PBE run on CoAgAl [I4mm, #107] finished: V/N = 14.0 Å3/atom
PBEsol run on HfTi3Si8 [C2], As substituting for Si (next to 2 Si and 4 Ti), 1 in 24 finished: electronic density of states near the Fermi level (within about 0.4 eV) = 0.329 states/eV per atom